DFT results

Calculations on tetragonal Cs₂BaF₄ (I4/mmm, tetragonal) (on the lattice of Cs2SrF4) with r2SCAN yield a computed direct gap E_g,dir of 6.118 eV.
With MACE-MPA-0 (machine-learned potential), we obtain for tetragonal NiCo₆Al (P4/mmm, tetragonal) a heat of formation of -0.10 eV atom⁻¹.
With r2SCAN, we obtain for monoclinic Ge₂TeS₃ (C2, monoclinic) (+0.5% uniaxial strain along [010]) a median ħω of optical transitions of 5.213 eV, an energy relative to the unstrained structure of 0.014 meV/atom and a σ (uniaxial, tension positive) of 0.129 GPa.
Calculations on Rh (R-3m) (at 3 GPa) with TASK yield a density of states within about 0.2 eV of the Fermi energy of 1.427 states/eV per atom and a mean Fermi speed of 4.308 10⁵ m/s.
Calculations on Li8SF6 (R-3) with PET-MAD-S 1.6+D3(BJ) (machine-learned potential) yield a frequency of the lowest Γ-point optical mode (negative values denote imaginary frequencies) of 139.1 cm⁻¹.
Calculations on Sc2SbSe (R-3m) with LDA yield a heat of formation of -1.40 eV atom⁻¹.
With r2SCAN, we obtain for orthorhombic Ag₂SiSe₂S (Cmc2₁, orthorhombic) a heat of formation of -0.36 eV atom⁻¹.
With r2SCAN+rVV10, we obtain for hexagonal YCo₂Mg₃ (P6/mmm, hexagonal) a density of states within about 0.2 eV of the Fermi energy of 0.654 states/eV per atom, a spin polarization near the Fermi level of -13.63 % and a largest local magnetic moment (spin contribution) of 1.730 μ_B.